hydroxylated (101) surface of α-cristobalite SiO₂, 4.9 OH nm⁻², all single silanols, reaction O-AlMeCl* + NH3 → O-AlCl(NH2)* + CH4 (co-reactant's ligand exchange; following O-H* + AlMe2Cl → O-AlMeCl* + CH4; the grafted Al is bonded to one O and one OH of the surface), 1.63 nm² cell by RPBE//r²SCAN+rVV10 (remark: not checked against measurements) -> reactant adsorption energy (negative if bound) -1.00 eV, energy change on going from the separated reactants to the separated products -0.80 eV, reaction energy ΔE, separated reactants → separated products, at the most favorable site found -0.93 eV, energy change from separated reactants to products still adsorbed on the surface -0.71 eV, energy needed to release the adsorbed product into the gas phase -0.09 eV
(2×1)-reconstructed Si(100) surface with each dimer atom capped by a single F, etch step (*Si)2(*SiF)SiF + HF(g) → (*Si)(*SiF)SiF2 + *SiH (HF breaking the Si-Si back bond; biaxially strained by -2%), 1.14 nm² cell by HSE06-D3(BJ)//r²SCAN+rVV10 with a ωB97M-V cluster correction (remark: not checked against measurements) -> E_ads of the reactant (negative if bound) -0.34 eV, reaction energy from separated reactants to product -0.69 eV